Task: estimate the DFT (r2SCAN) result for an In atom (bonded to 4 O and 1 H; to 5 O without the defect; 1.91 Å from the defect) at an O vacancy holding one H (charge +1; as H on metal; the missing O was bonded to 1 In, 2 Ga and 1 Zn; nearest metals Zn at 2.0 Å, Ga at 2.2 Å, In at 2.3 Å, Zn at 3.3 Å and Ga at 3.4 Å) in glassy InGaZnO4 (remark: such values missed their lab check, which had only other elements; a learned potential made the glass; includes a lasting rearrangement of the glass).
Answer: ¹¹⁵In quadrupolar coupling constant C_Q 132 MHz and EFG asymmetry parameter η 0.57